{"compound": "ZrB", "space_group": "R-3m", "method": "r²SCAN+rVV10", "modulus of rigidity [GPa]": 95, "tensile modulus [GPa]": 237}